Computed values

With r²SCAN, we obtain for tetragonal Ni9Co2Mn (I4/mmm, #139) (I4/mmm order with 56% unlike pairs) a magnetic moment of 1.17 μB/atom.
With r²SCAN, we obtain for PuPt3 (P4/mmm) (remark: not the ground state) a magnetic moment of 0.00 μB/atom.
Calculations on rhombohedral ZnCo4Zr2Y (R-3m, #166) with LDA yield a magnetic moment of 0.11 μB/atom.
Calculations on trigonal V3TaTi2C4 (P-3m1, #164) (at 8 GPa) with r2SCAN+rVV10 yield a magnetic moment of 0.23 μB/atom.